Crystal; System; Theory; Remark; Result
SnCl2(H2O)4²⁺ (aq); octahedral, singlet; B3LYP-D4/C-PCM with no outer waters; -; "O-H bond length of the most positive H 0.978 Å; zero-point energy 275.4 kJ/mol; coordination number of Sn 6"
GeF⁺ formation from gas-phase GeFCl (e⁻ + GeFCl → GeF⁺ + Cl + 2e⁻); -; r2SCAN-D4//ωB97X-D3(BJ); not checked against measurements; thermochemical threshold energy at 0 K 11.92 eV
bare monoclinic HfO2(001); "C atom (bonded to H, N and C; one of 2 alike) of intact adsorbed pyridine, coverage 0.95 per nm²"; r2SCAN+rVV10; "the surface is metastable, as it has a lower form; a bond of the surface opens"; "bond length C-H 1.09 Å; bond length C-N 1.35 Å; bond length C-C 1.38 Å; height above the adsorbate-free surface's top heavy atom 1.4 Å"
the gas-phase reaction IrF5 + H2 → IrHF4 + HF; -; r2SCAN-D4//PBE0-D3(BJ); "not checked against measurements; oxidative addition wasn't searched"; activation enthalpy at 298 K (one step, from separated reactants) -11.8 kJ/mol
free pair of neutral palladium and cadmium atoms; lowest electronic state found, spin-unrestricted; scalar-relativistic r2SCAN; -; "net number of unpaired spins (0.4 Å apart) 6; net number of unpaired spins (0.45 Å apart) 4; net number of unpaired spins (0.5 Å apart) 6; net number of unpaired spins (0.6 Å apart) 0.00; net number of unpaired spins (0.7 Å apart) 0.00; net number of unpaired spins (0.8 Å apart) 0.00"
interstitial C at the metastable form of the coincidence interface of Al3Sc(111) with N-terminated wurtzite AlN(000-1); one solute atom per 1.16 nm², matched at 4:13 surface cells, rotated by 13.9°, AlN strained by 3.2% and 3.2%; DFT (PBEsol); "the same calculation in r2SCAN missed its lab check; an idealized interface, with no sites tried inside the AlN; the clean interface may be only metastable; the conductor would break within itself first; the fracture surfaces are metastable; includes a transfer of charge that parted faces wouldn't have"; Rice-Wang change in the work of separation per solute atom (negative if embrittling) (solute on the AlN fracture surface) -1.44 eV
gaseous GaCl2(Me-amd); name: dichloro(N,N'-dimethylacetamidinato)gallium; ωB97M-V without VV10//ωB97X-D3(BJ); -; dipole moment 6.57 D
methylated amorphous SiO2 with 2.8 Si-CH3/nm² and 1.4 OH/nm² (model of SiOCH); "reaction PhCOOH → C7H5O2* + H* (by O-H scission, opening one of the surface's Si-O bonds; PhCOOH = benzoic acid), 1.45 nm² cell"; HSE06-D3(BJ)//r2SCAN+rVV10; "r2SCAN+rVV10 missed its lab check on barriers; one patch of a glass that a learned potential made; the slab may have a lower form"; "activation barrier (from the adsorbed state) 1.76 eV; transition-state energy (relative to the separated reactants) 0.82 eV"
c-Si; Zn_{Si}–Fe_{i}, charge 0, spin 2, about Cs symmetry, nucleus: Si with 4 Si at 2.34 to 2.41 Å and 1 Fe at 2.48 Å, 2.48 Å from the atom with the most spin, mean of 2 alike; r2SCAN on HSE06 geometries; -; net spin on the atom (in its Voronoi cell) 0.051 electrons
Cl-precovered Mo(110) (8.9 Cl per nm²) with adsorbed BH3; 1.12 nm² cell; rev-vdW-DF2; the layer rearranges into a higher form than its reference, and a lower one may exist; "shortest bond from adsorbate B to surface Mo 2.26 Å; shortest bond from adsorbate H to surface Mo 1.89 Å; longest B-H bond length within the adsorbate 1.29 Å"
adlayer of acac on Sc/Si-terminated ScSi(010) (axes c < a < b); 1.16 nm² cell, acac: acetylacetonate; RPBE//rev-vdW-DF2; "not checked against measurements; the program warned about an electronic state; may be far too high, as forms that rebuild the surface were set aside"; mean formation energy per adsorbate (4.3 per nm², against CH4(g), H2O(g) and H2(g)) 5.06 eV
Sn(NMe2)4 adsorbed on β-Si3N4(0001) with 6.0 NH2 and 6.0 NH per nm²; coverage 0.67 per nm², intact; ωB97M-V//r2SCAN+rVV10; not checked against measurements; adsorption energy (negative if bound) -0.94 eV